DFT (PBEsol) predicts that ordered RbSr0.5Ca0.5As (space group P-4m2, No. 115) has a compression modulus of 21 GPa.
r2SCANh gives chalcopyrite CuGaS2 (space group I-42d) a threshold energy for strong absorption (10 per micrometer) of 3.090 eV, a reflectivity at 589 nm of 23.69 %, a RI at 589 nm of 2.894, an optical extinction coefficient at a wavelength of 589 nm of 0.084, a RI at 193 nm of 3.103 and an optical extinction coefficient at a wavelength of 193 nm of 1.158. In experiments on CuGaS2 (I-42d), the refractive index is 2.67 (chalcopyrite).
PET-OMAD-S (machine-learned potential) gives Rh3Sn (space group Pm-3m, No. 221) a compression modulus of 220 GPa.
PET-MAD-S 1.6 (machine-learned potential) predicts that AuPd2Sn (space group Fm-3m, No. 225) has a Voigt–Reuss–Hill shear modulus of 15.72 GPa, a Hill-averaged Young's modulus of 45.26 GPa, a second-order elastic constant C11 of 126.4 GPa, a second-order elastic constant C12 of 124.6 GPa, a second-order elastic constant C44 of 48.19 GPa and a Poisson's ratio νH in the Hill approximation of 0.440.